Calculated properties

Task: estimate the hybrid DFT (HSE06) result for a (010)-oriented double perovskite Sr$_2$LuBiO$_6$ surface (8.9 Å thin film).
Answer: ionization energy 6.48 eV

Q: What does hybrid DFT (HSE06) give for a (11$\bar{2}$0)-oriented BaFeTeO$_6$ surface [P312] (5.1 Å thin film)?
A: The ionization energy is 8.01 eV.

Task: estimate the PBEsol+D3 result for a (010)-oriented orthorhombic AgInSe$_2$ surface (4.3 Å thin film).
Answer: ionization energy 5.50 eV

Task: estimate the DFT (r2SCAN) result for a P dopant on a Te site (site 1 of 6) in a sheet of Sc$_2$BiSbTe$_6$ (1 of 12 replaced) (remark: doubtful).
Answer: ionization energy 5.99 eV

Task: estimate the HSEsol result for a 2D slab of MoReS$_4$ [Pm] (1 ML).
Answer: ionization energy 5.25 eV

Q: What does hybrid DFT (HSE06) give for a (001)-oriented CaSnF$_6$ surface [Fm$\bar{3}$m] (8.4 Å thin film)?
A: The ionization energy is 11.19 eV.

Q: What does hybrid DFT (HSE06) give for a (010)-oriented Cu$_2$ZnSiS$_3$Se surface [Cm] (7.4 Å thin film)?
A: The ionization energy is 6.44 eV.

Q: What does r²SCAN+D3(BJ) give for a 2D slab of InGa$_5$Te$_3$Se$_3$ [Cm] (2 ML) (remark: doubtful)?
A: The ionization energy is 5.32 eV.

Q: What does DFT-PBEsol give for a (010)-oriented CsAsH$_2$ surface [Cm] (8.9 Å thin film)?
A: The ionization energy is 3.26 eV.

Q: What does DFT (LDA) give for a sheet of In4SeS3 (remark: doubtful)?
A: The ionization energy is 6.36 eV.

Task: estimate the DFT (r2SCAN) result for a (100)-oriented AlB$_5$N$_6$ surface [C2] (11.9 Å thin film) (remark: doubtful: the cell isn't fully relaxed).
Answer: ionization energy 7.06 eV

Task: estimate the HLE17 result for a (110)-oriented SrHN surface [I4mm] (13.2 Å thin film).
Answer: ionization energy 3.20 eV